Compound; Case; Theory; Tantalum–carbon separation (3 closest C atoms neighbouring Ta or its initial position) [Å]; k_stretch(Ta–C) for the 3 nearest C neighbouring Ta or its starting site [eV/Å²]; Tantalum–silicon separation (3 closest Si atoms neighbouring Ta or its initial position) [Å]; k_stretch(Ta–Si) for the 3 nearest Si neighbouring Ta or its starting site [eV/Å²]; 4th shortest Ta···Si contact distance among Si atoms adjacent to Ta or to its initial position [Å]; Stretching constant k(Ta–Si) for the 4th nearest Si among atoms neighboring Ta or its starting site [eV/Å²]
3C-SiC; substitutional Ta impurity at the C site, relaxed off-site Ta, interstitial–vacancy-like configuration, defect charge +3; DFT-r2SCAN; 2.12; 11.8; 2.35; 17.9; 3.17; -0.2